First-principles data

r2SCAN meta-GGA run on P3 Rb1 Zn4 (P4/mmm, tetragonal) finished: wavenumber of the highest-lying longitudinal polar phonon = 317 1/cm
r2SCAN meta-GGA run on B1 Ca1 La1 O4 (Pnma, orthorhombic) finished: shortest B–O distance = 1.39 Å, shortest Ca–O distance = 2.21 Å, shortest La–O distance = 2.32 Å
HSE06 hybrid DFT run on La1 P1 Se4 (P21/m, monoclinic), P 2p3/2 core level finished: binding energy E_B (E_VBM = 0) = 130.68 eV
r2SCAN meta-GGA run on Pt1 Sb1 Si1 (Pbca, orthorhombic) finished: average self-force constant of Pt = 226 N/m, average self-force constant of Si = 180 N/m, average self-force constant of Sb = 173 N/m
r²SCAN+rVV10 run on Au3 Nd3 Sb4 (I-43d, cubic), temperature: 600 K finished: cubic anharmonicity of the forces at classical thermal amplitudes as a percentage of the harmonic term = 27, percent 4-phonon contribution to τ⁻¹ of heat-carrying phonons = 8, 100 × κ_C/(κ_P + κ_C) = 17
HSE06 with spin–orbit coupling run on Os1 P1 S1 (P21/c, monoclinic) finished: intrinsic σ/τ at 900 K = 0.00081 ×10¹⁸ per Ω m s
r2SCAN meta-GGA run on Mg1 P1 Pt5 (P4/mmm, tetragonal) finished: linear strain along a (%) per 1% increase in volume = 0.32, percent c-axis strain at 1% volumetric strain = 0.37
r2SCAN meta-GGA run on B1 Ba1 Li1 O3 (P21/c, monoclinic) finished: shortest B–O distance = 1.37 Å, shortest Li–O distance = 1.96 Å, shortest Ba–O distance = 2.71 Å